r2SCAN meta-GGA predicts that a Ga atom (bonded to 5 O; 3.52 Å from the defect) at an O vacancy (charge 0; the missing O was bonded to 1 In and 2 Ga; nearest metals Ga at 1.5 Å, In at 1.6 Å, Ga at 2.6 Å, Ga at 3.3 Å and In at 3.4 Å) in a-InGaO (In:Ga = 1:1) (remark: such values missed their lab check; a learned potential made the glass) has a ⁷¹Ga quadrupolar coupling constant C_Q of 21.2 MHz and an asymmetry parameter η of the electric field gradient tensor of 0.71.

LAK on r2SCAN geometries predicts that a Ga atom (bonded to 4 O; to 5 O without the defect; 2.28 Å from the defect) at an O vacancy holding two H (charge +2; as one H on metal and a hydroxyl; the missing O was bonded to 3 Ga; nearest metals Ga at 1.8 Å, Ga at 2.3 Å, Ga at 2.7 Å, Ga at 3.0 Å and Ga at 3.0 Å) in amorphous In-Ga oxide (In:Ga = 1:2) (remark: such values missed their lab check; a learned potential made the glass) has a ⁷¹Ga quadrupolar coupling constant C_Q of 24.7 MHz.